First-principles data

r2SCAN+rVV10 run on wurtzite GaN with 8.33% Zn and 8.33% Zr on the cation sublattice, (0001) film at 0% biaxial strain, one quasi-random Ga40Zn4Zr4N48 cell (remark: not checked against measurements) finished: static dielectric tensor component ε_11 = ε_22 at constant strain (3 ∥ c) = 10.41, ε_33^S (static) = 12.95